Within hybrid DFT (HSE06), an O vacancy near the interface of SiO2 on Si0.75Ge0.25(001) strained to Si (1.8 Å into the amorphous SiO2 from interface 1, at a site bonded to 2 Si) (remark: one site in one model; shallow levels aren't counted) is found to have a stable charge across the gap of Si0.75Ge0.25 of 0.00 e.